First-principles data

cubic ScAl (Pm-3m, No. 221), Mg diffusion via vacancies, Al-site species + V_Al pair, chemical-potential range cut off by elemental precipitation or spontaneous vacancies, stability against other compounds not imposed / r2SCAN (remark: this method missed its lab check; the whole cell distorts, so it may depend on the cell's size; an upper bound; diffusion in real samples may be far faster) / Q with thermal equilibrium vacancies (Sc-rich limit): 3.36 eV / Q with thermal equilibrium vacancies (Al-rich limit): 4.35 eV
cubic magnesia (Fm-3m, No. 225), Zn interstitial (Zn_i), with 1 × 10²⁰ cm⁻³ of charge-neutral defects / HSE06 (partly with r2SCAN force constants) + T-matrix and Boltzmann transport (remark: the same calculation in r2SCAN missed its lab check) / lattice thermal conductivity at 300 K with defect scattering from force-constant changes only (defect mass neglected): 31.3 W m⁻¹ K⁻¹
WOF4* dissociation into WOF3* and F* on the Si-terminated (112) surface of tetragonal WSi2 with 7.2 preadsorbed H atoms per nm², cell cross-section 1.24 nm^2 / RPBE//rev-vdW-DF2 (remark: the barrier may be too high, as the path starts above the reactants' lowest state; the layer rearranges into a higher form than its reference, and a lower one may exist; it binds differently on the clean surface; the clean surface's value is doubtful) / ΔΔE_TS (covered − clean, each vs. gas phase): 0.53 eV
ordered In0.5Ga0.5As, Ga knock-on, CuAu-ordered zinc blende, PKA bonded to 4 As, 144-atom supercell, 0 K, recoil ≈3° off [100], 51° from the nearest bond direction, impact parameter 1.9 Å to the As atom 4.5 Å ahead, single trajectory at E_PKA = 17.2 eV / HSE06 on r2SCAN geometries (remark: not checked against measurements) / excess energy of the relaxed damaged cell over the undamaged cell: 4.96 eV
AlP (F-43m) with Be on 1.56% of the Al sites (3.8×10²⁰ cm⁻³), periodic array of neutral dopants, at the undoped r2SCAN lattice, no spin-orbit coupling / HSE06 on r2SCAN geometries (remark: not checked against measurements) / no. of itinerant holes per dopant atom: 1 / calculated host Eg without dopants: 2.286 eV
amorphous Al2O3 between W(110) electrodes with 6.2 more O per nm², Al atom (bonded to 4 O at 1.83 to 1.92 Å and 1 W at 3.22 Å; 2.0 Å from the defect's centre; 2.8 Å into the amorphous Al2O3 from the electrode's outer plane) at an O vacancy (1.4 Å outside the electrode's outer plane) in a stack / r2SCAN ΔSCF (remark: atoms' shifts narrowly missed their lab check; one small model of the interface; the stack has a lower, rebuilt form; the shift's zero is unsure by a few tenths of an eV; the frozen core made Al's shifts 12% off in test molecules) / Al 2p core-level shift relative to the mean binding energy 3 to 5.5 Å from the metal in defect-free amorphous Al2O3: -0.94 eV
(101)-oriented alpha-cristobalite SiO2 with 4.9 Q3 Si-OH surface sites per nm², band of the Hf-Cl stretch of Cl bonded to Hf (the higher in wavenumber of 2 such; one mode per cell) at the reacting site after the step Ge-O-H* + HfCl4 → Ge-O-HfCl3* + HCl (earlier: GeCl4 binds at O-H and loses Cl as HCl, then H2O replaces the grafted group's Cl with OH, releasing HCl (three times)), supercell cross-section 1.6 nm² / r2SCAN+rVV10 (remark: the product may have lower forms) / mean bond distance of the stretching bonds: 2.306 Å / interatomic force constant along the bond axis, from the Cartesian Hessian: 15.9 eV/Å²
ordered Hf0.5Zr0.5O2 (Pc, No. 7), N–Sc defect pair (NO–ScHf), polar orthorhombic phase, Hf and Zr in alternate (001) planes, charge +1, spin 1/2, on the O site with 2 Hf and 1 Zr at a mean 2.11 Å, about C1 symmetry, nucleus: O with 2 Hf at 2.12 to 2.29 Å and 2 Zr at 2.16 to 2.19 Å, 2.52 Å from the atom with the most spin / HSE06 / atomic p spin population ρp (PAW sphere): 0.012 electrons
tetragonal P42/nmc ZrO2 with Ba and W substituting 3.12% and 3.12% of the cations, respectively, unstressed, disorder represented by a single Zr30BaWO64 quasirandom cell / HSE06 on r2SCAN+rVV10 geometries (remark: the same calculation in r2SCAN+rVV10 missed its lab check) / ΔE vs. Pca2_1: 9.6 meV per formula unit
the gas-phase dissociative ionization e⁻ + Ti(GeH3)(NMe2)3 → Ti(NMe2)3⁺ + GeH3 + 2 e⁻ / PBE0-D3(BJ)//ωB97X-D3(BJ) (remark: not checked against measurements) / thermochemical threshold Eth(0 K): 8.07 eV
Si (Fd-3m), Rh on Si's site at the perfect screw dislocation, Burgers vector 1/2⟨110⟩, line along ⟨110⟩, core structure: glide set, reconstructed with a double period, one defect per 15.4 Å of line / dielectric-dependent r2SCAN hybrid on r2SCAN geometries (remark: the same calculation in r2SCAN missed its lab check) / defect–dislocation binding energy at midgap EF, q = -1 at the core and q = +1 in the bulk, positive for attraction: 1.13 eV
Ti at the Σ5 (210)[001] symmetric tilt grain boundary of Al (fcc), on Al sites, solute coverage 2.8 atoms/nm² / LAK + Landauer transport (remark: the same calculation in r2SCAN missed its lab check on pure metals' clean boundaries; may not be converged) / increase in resistance-area product over the clean boundary: 0.273 fΩ m² / specific resistance: 0.722 fΩ m² / mean electron reflection probability: 50.0 % / ballistic Landauer conductance per unit area: 0.6920 ×10¹⁵ S/m²
gas-phase oxidative addition of SiHCl3 to RhCl(CO) to form RhH(SiCl3)Cl(CO) / ωB97M-V//ωB97X-D3(BJ) (remark: this method missed its lab check on activation energies) / TS enthalpy at 298 K vs. separated reactants (triplet path, step 2 of 2): 68.4 kJ mol⁻¹
bare (10-10) facet of hexagonal wurtzite ZnO, N atom (in C2H6N; bonded to 2 C, and to 2 Zn of the surface) of the adsorbed product of the step Sn(NMe2)4 → Sn(NMe2)3* + NMe2*, surface coverage 0.75 nm⁻² / HSE06 ΔSCF on r2SCAN+rVV10 geometries (remark: its lab check passed, but had no case like this; the product may have lower forms) / N 1s core ionization energy (relative to the vacuum level of the surface with no adsorbate, calibrated using one experimental peak): 403.01 eV
antipolar Pbca phase of HfO2 with Sc substituted on 12.5% of the cation sites and 3.12% of the O sites vacant for charge compensation, lattice-matched to the polar phase's (001) plane under -2% biaxial strain, own minimum-energy orientation, cation disorder from a single Hf28Sc4O62 SQS / PBEsol (remark: not checked against measurements) / film energy relative to the polar orthorhombic phase (Pca2_1) film: -38.2 meV per formula unit
a-Al2O3/a-SiO2 stack, Al atom (bonded to 1 H at 1.56 Å and 3 O at 1.72 to 1.83 Å; bonded to the added H; 0.5 Å into the amorphous SiO2 from the interface) at interstitial H (charge -1; 1.4 Å into the amorphous SiO2 from the interface) in a stack / PBEsol ΔSCF on HSE06 geometries (remark: atoms' shifts narrowly missed their lab check; one small model of the interface; the frozen core made Al's shifts 12% off in test molecules; includes this model's interface dipole) / core-hole screening part of the aluminum 2p XPS peak shift from the mean position inside the defect-free amorphous Al2O3 layer: 0.11 eV
hexafluoroacetylacetone (enol) adsorbed on aminated monoclinic HfO2(001), with 3.8 bridging NH2 and 3.8 bridging OH per nm², 0.95 intact molecules per nm² / rev-vdW-DF2//r2SCAN+rVV10 (remark: not checked against measurements; the surface is metastable, as it has a lower form; at best metastable, as a reacted form is lower in r2SCAN+rVV10; a bond of the surface opens) / E_slab+ads − E_slab − E_ads,free: -0.88 eV
amorphous In-Ga-Zn-O (In:Ga:Zn = 1:2:1), Ga atom (bonded to 5 O at 1.83 to 2.22 Å), quenched, defect-free, sample ID 8 / r2SCAN with semicore states (remark: such values missed their lab check; a learned potential made the glass) / C_Q(⁷¹Ga): -21.9 MHz
SiH3* on Si-terminated NbSi2(10-12) precovered with 13.7 Si*/nm², cell cross-section 1.53 nm^2 / optB88-vdW//rev-vdW-DF2 (remark: the same calculation in rev-vdW-DF2 missed its lab check on clean surfaces; the layer has a lower arrangement that the search missed) / formation energy (reference species: SiH4(g), H2(g)): -0.74 eV / ΔE_ads relative to the clean surface (positive = weaker adsorption): 0.11 eV
a-InGaO (In:Ga = 1:5), O atom (bonded to 3 Ga at 1.82 to 1.89 Å) (the higher in coupling of 2 such), quenched, defect-free, sample ID 8 / r2SCAN with semicore states (remark: such values missed their lab check; a learned potential made the glass) / ¹⁷O quadrupole coupling constant (C_Q): 6.09 MHz
cubic IrAl (Pm-3m, No. 221), Re diffusion via vacancies, substituting for Al, as a complex with a vacant Al site / r2SCAN (remark: not checked against measurements; the ideal crystal is unstable in this method) / solute–vacancy binding energy (positive = attractive): 0.24 eV
inward diffusion of F at the Al-terminated NiAl(100) surface, the most weakly bound atom of an adsorbed layer of 4.5 F atoms/nm² (3 per cell), with the others left on the surface, from its most stable site up to 2.15 Å deep to that 2.15 to 4.3 Å deep / BEEF-vdW on rescaled rev-vdW-DF2 geometries (remark: not checked against measurements; metastable, as a structure with another adatom moved lies lower) / ZPE-uncorrected overall barrier: 1.02 eV
amorphous In-Ga-Zn-O (In:Ga:Zn = 1:3:2), Zn atom (bonded to 4 O; 3.62 Å from the defect) at an O vacancy holding two H (charge 0; as two H on metals; the missing O was bonded to 2 Ga and 2 Zn; nearest metals Zn at 1.9 Å, Ga at 2.0 Å, Ga at 2.1 Å, Zn at 2.4 Å and Zn at 3.4 Å) / r2SCAN (remark: not checked against measurements; a learned potential made the glass; with the core hole its sign may differ) / initial-state Zn 1s core-level shift (CLS) from the mean Zn binding energy in the defect-free film: 0.14 eV / Zn 1s binding energy shift in the initial-state approximation, relative to the same atom without the defect: -0.11 eV
aluminum substituted for silicon at the (103)[010] symmetrical tilt grain boundary in C11b-structured MoSi2, 1 solute atom per 0.99 nm² / RPBE (remark: not checked against measurements) / free-surface minus interface segregation energy per solute atom (Rice-Wang, negative = embrittling), with the most stable site on either fracture surface: 0.40 eV
gas-phase reaction [B(SiH3)3]2 → 2 B(SiH3)3 / a collision-limit estimate on CCSD(T)//PBE0-D3(BJ) (remark: not checked against measurements) / log10 of an upper bound on the high-pressure rate constant in s⁻¹ at 200 °C: -2.9 / log10 of an upper bound on the high-pressure rate constant in s⁻¹ at 300 °C: 1.1 / log10 of an upper bound on the high-pressure rate constant in s⁻¹ at 400 °C: 3.8
fluorinated β-phase Ga2O3(010) with 11.6 F per square nanometre, ligand transfer F* + AlCl(CH3)2 → Cl* + AlF(CH3)2, which hands Cl to a top Ga atom (originally bonded to 3 F and 2 O), 1.37 nm^2 surface supercell / r2SCAN+rVV10 (remark: not checked against measurements; the ligand ends on another atom; the surface is metastable, as it has a lower form) / reaction energy ΔE = E(separated products) − E(separated reactants): -0.54 eV / E_des of the gaseous product: 1.73 eV
anatase TiO2 with 1 In for Ti and 1 interstitial Li in 16 formula units, lowest arrangement found, stress-free, space group Pm, the ideal anatase cell's axes a ≤ b / r2SCAN+rVV10 (remark: not checked against measurements; functionals give different space groups) / length of lattice vector a: 3.800 Å / lattice constant b: 3.815 Å / c lattice parameter: 9.573 Å / unit-cell volume per formula unit (V/Z): 34.70 Å3
low-density amorphous InGaZnO4 (4.75 g/cm³), H atom (neighbours In at 1.90 Å (which has 5 O), In at 1.97 Å (3 O); nearest O at 2.65 and 2.88 Å) at an O vacancy holding one H (charge 0; as H on metal; the missing O was bonded to 2 In and 1 Zn; nearest metals In at 1.6 Å, Zn at 2.4 Å, In at 2.4 Å, Ga at 3.0 Å and In at 3.7 Å) / HSE06 on r2SCAN geometries (remark: not checked against measurements; a learned potential made the glass; it may ionize in a larger cell; this form is never the stable one in HSE06) / Fermi contact term of the ¹H hyperfine interaction: 172 MHz / ¹H A-tensor principal value (smallest by absolute value): 165 MHz / second-strongest principal hyperfine coupling to the hydrogen-1 nucleus: 167 MHz / ¹H HFCC (largest-magnitude principal component): 183 MHz
amorphous Al2O3 on amorphous InGa3Zn2O8, O atom (bonded to 1 Al at 1.78 Å, 1 Ga at 1.88 Å and 1 In at 2.23 Å; 2.0 Å from the defect's centre; 0.5 Å into the amorphous InGa3Zn2O8 from the interface) at an O vacancy (charge 0; 0.2 Å into the amorphous InGa3Zn2O8 from the interface) in a stack / PBEsol ΔSCF on HSE06 geometries (remark: atoms' shifts narrowly missed their lab check; one small model of the interface) / oxygen 1s binding energy minus its average over the interior of the amorphous InGa3Zn2O8 lacking the defect: -0.16 eV / initial-state (IS) core-level shift ΔEIS of O 1s, with the mean binding energy inside the defect-free amorphous InGa3Zn2O8 taken as zero: -0.31 eV / core-hole screening part of the oxygen 1s XPS peak shift from the mean position inside the defect-free amorphous InGa3Zn2O8 layer: 0.15 eV
a-InGaO (In:Ga = 1:2), O atom (bonded to 2 In and 1 Ga; 2.99 Å from the defect) at interstitial H (charge +1; as a hydroxyl; nearest metals Ga at 2.5 Å, Ga at 2.6 Å, Ga at 2.8 Å, Ga at 2.9 Å and In at 3.1 Å) / r2SCAN (remark: not checked against measurements; a learned potential made the glass; includes a lasting rearrangement of the glass; without the cell's charged background, about 0.2 eV higher per unit of positive charge; with the core hole its sign may differ) / initial-state O 1s core-level shift (CLS) from the mean O binding energy in the defect-free film: 0.03 eV / O 1s binding energy shift in the initial-state approximation, relative to the same atom without the defect: 0.16 eV
antipolar Pbca phase of ZrO2 with Lu substituted on 6.25% of the cation sites and 1.56% of the O sites vacant for charge compensation, lattice-matched to the polar phase's (001) plane under 0% biaxial strain, own minimum-energy orientation, cation disorder from a single Zr30Lu2O63 SQS / r2SCAN+rVV10 / average volume per cation: 33.78 Å3 / mean biaxial stress (tension positive): -1.0 GPa
amorphous In-Ga-Zn-O (In:Ga:Zn = 1:4:1), O atom (bonded to 2 Ga and 1 Zn; 3.09 Å from the defect) at an O vacancy (charge 0; the missing O was bonded to 3 Ga; nearest metals Ga at 2.2 Å, Ga at 2.3 Å, Ga at 2.3 Å, Zn at 2.8 Å and Ga at 3.1 Å) / r2SCAN (remark: such values missed their lab check; a learned potential made the glass; includes a lasting rearrangement of the glass) / ¹⁷O quadrupole coupling constant (C_Q): -5.14 MHz / ηQ: 0.86